crystal & space group & system & functional & remark & result \\
\hline
ordered In$_{1.5}$Al$_{1.5}$NAs$_2$ & P3m1 & - & MACE-MPA-0 (machine-learned potential) & without LO-TO splitting & top zone-centre optical mode 618 cm^-1 \\
barium copper fluoride BaCuF$_4$ & Cmc2$_1$ & -1% strain applied along the [001] axis & DFT (PBEsol) & - & maximum first-shell bond length around copper 2.175 Å; average lateral strain 0.326 % \\
strontium magnesium sulfide SrMgS$_2$ & R$\bar{3}$m & -1% strain applied along the [11$\bar{2}$0] axis & DFT (PBE) & - & theoretical lowest direct bandgap 3.044 eV \\
indium sodium oxide InNaO & P4$_2$22 & - & DFT (PBE) & - & average volume per atom 22 Å³/atom \\